When the (11-20) facet of ScTlGeCl6 (P312) (slab thickness = 10.0 Å) is calculated with DFT (PBEsol), the surface energy σ is 0.18 J/m².
We ran DFT (PBEsol) on P substituting for N (site 3 of 3) in Hf3Zr2TiN6 (P-3m1) (1 in every 24 substituted) and found that its average DOS within approximately ±0.4 eV of the Fermi level is 0.322 states/eV per atom.
When CsCl-type GdCu is calculated with HSEsol, the average DOS within approximately ±0.2 eV of the Fermi level is 0.560 states/eV per atom, the spin polarization near the Fermi level is 8.80 % and the largest single-site spin moment (m_max) is 7.144 μB.
We ran DFT (PBEsol) on the (100) facet of LaRu2SiAs (I4mm) (slab thickness = 10.5 Å) and found that its average DOS within approximately ±0.2 eV of the Fermi level is 0.583 states/eV per atom.
We ran r²SCAN+rVV10 on a neutral Ti-on-vanadium antisite in Hf2TiV2S10 (P-3m1) (supercell size: 45 atoms, reference: pure elements) and found that its formation enthalpy is -1.56 eV.
When a neutral In vacancy (site 6 of 6) in In3AlN4 (Pm) (32-atom cell) is calculated with DFT (PBEsol) (remark: doubtful: the moment doesn't fit the electron count, so bands are partly filled on this k-mesh), the M_tot per cell is 2.878 μB and the largest single-site spin moment (m_max) is 0.546 μB.
We ran DFT (PBEsol) on Cd substituting for In (next to 4 Sb) in In3NSb2 (I-4m2) (1 in 15) and found that its average DOS within approximately ±0.4 eV of the Fermi level is 0.323 states/eV per atom.
When a neutral Ge-on-Si antisite in La2Ni2GeSi (P4mm) (24-atom supercell) is calculated with DFT-LDA, the average DOS within approximately ±0.4 eV of the Fermi level is 0.823 states/eV per atom.
When Rb2NaLiTe2 (P-4m2) is calculated with r2SCAN meta-GGA, the lattice parameter along the a axis is 5.096 Å and the c-axis length is 8.149 Å.
When a neutral vacant Pd site in La3Pd (Cmcm) (24-atom cell, Pd-rich growth conditions) is calculated with optB88-vdW (remark: doubtful: it includes the strain energy of another functional's geometry), the formation enthalpy is 2.05 eV.
When Mg2Sc3Pd4 (P-3m1) is calculated with r²SCAN+SOC, the formation energy from the elements is -0.73 eV atom⁻¹.
We ran TASK on Na4AgCl5 (R-3m) and found that its theoretical lowest direct bandgap is 4.995 eV.
When Al substituting for Ga (5-fold site) in KGa3 (F222) (1 in every 18 substituted) is calculated with DFT-LDA (remark: doubtful: it includes the strain energy of another functional's geometry), the substitution energy E_sub is 0.25 eV.
When a neutral P-on-Fe antisite in Nb4FeP (P4/mcc) (supercell size: 24 atoms, reference: pure elements) is calculated with DFT (PBEsol), the formation enthalpy is -2.93 eV.
We ran GFN1-xTB (tight binding) on Ga4PAs2Sb (I-4) and found that its isotropic shear modulus μ (Hill approximation) is 29.21 GPa, its polycrystalline Young's modulus (Hill) is 75.33 GPa, its stiffness matrix element C11 is 86.90 GPa, its stiffness matrix element C12 is 46.12 GPa, its stiffness matrix element C13 is 46.04 GPa and its stiffness matrix element C33 is 85.98 GPa.
We ran r2SCAN meta-GGA on the (110) facet of La3ScZn4 (P4/mmm) (slab thickness = 12.3 Å) and found that its work function is 3.15 eV.
We ran HSE03 on the (10-10) facet of Zr2TiAl3 (P6_3/mmc) (slab thickness = 4.7 Å) and found that its work function is 3.84 eV.
We ran DFT-LDA on Cu substituting for Sc in B1 ScS (1 in every 16 substituted) (remark: doubtful: it includes the strain energy of another functional's geometry) and found that its substitution energy E_sub is 3.16 eV.
When C substituting for B in SrIr2B2 (Fddd) (1 in every 12 substituted) is calculated with optB88-vdW (remark: doubtful: it includes the strain energy of another functional's geometry), the substitution energy E_sub is 1.57 eV.
We ran r2SCAN meta-GGA on Te substituting for I in ZrVI6 (P-31m) (1 in every 18 substituted) (remark: not the ground state) and found that its M_tot per cell is 8 μB and its largest single-site spin moment (m_max) is 2.641 μB.
When TaW4N5 (P-6m2) is calculated with r2SCAN meta-GGA, the lattice parameter along the a axis is 2.874 Å and the c-axis length is 14.39 Å.
When Co substituting for Fe in FeSb4 (C2) (1 in every 6 substituted) is calculated with HSE06 hybrid DFT, the substitution energy E_sub is -0.57 eV.
We ran r2SCAN meta-GGA on Ti substituting for Sc in ScPt2Zn3 (P6/mmm) (1 in every 6 substituted) and found that its lattice parameter along the a axis is 5.084 Å, its c-axis length is 4.287 Å, its average nearest-neighbor distance at the 6-coordinate dopant site is 2.910 Å and its per-atom volume change ΔV/V_0 is -0.688 %.
We ran r2SCAN meta-GGA on Yb substituting for Sc in Sc2IrO6 (P4_2/mnm) (1 in every 8 substituted) (remark: doubtful) and found that its average DOS within approximately ±0.4 eV of the Fermi level is 0.739 states/eV per atom.
We ran r2SCAN meta-GGA on CaIr4Zn8 (I4/mmm) and found that its lattice parameter along the a axis is 8.545 Å and its c-axis length is 5.577 Å.
We ran HSE06 hybrid DFT on a neutral vacant Ca site in CaRh3GaGe (P-6m2) (supercell size: 36 atoms, reference: pure elements) (remark: doubtful: it includes the strain energy of another functional's geometry) and found that its formation enthalpy is 4.10 eV.
We ran r2SCAN meta-GGA on the (10-10) surface of Sc2SiTe (R-3m) (4.5 Å film) and found that its work function is 3.86 eV.
We ran DFT (PBEsol) on a neutral Mg vacancy (next to 6 Al, 1 Ba and 7 Mg) in BaMg7Al5 (Cm) (26-atom cell, from the pure elements) and found that its formation enthalpy is 1.07 eV.
When the (11-20) facet of InAl3As3Sb (R3m) (slab thickness = 8.4 Å) is calculated with HSE06 hybrid DFT, the theoretical electronic band gap is 1.59 eV.
When neutral interstitial Sc in Sc12GaAl3 (P4/mmm) (32-atom supercell) is calculated with r2SCAN meta-GGA, the average DOS within approximately ±0.4 eV of the Fermi level is 1.168 states/eV per atom.
We ran HISS+SOC on the (100) facet of Sr5O4 (I4/m) (slab thickness = 8.2 Å) and found that its ionization energy is 1.43 eV.
When Pb4SSe2Te (C2/m) is calculated with PET-MAD-S 1.6 (machine-learned potential), the bulk modulus B is 47 GPa.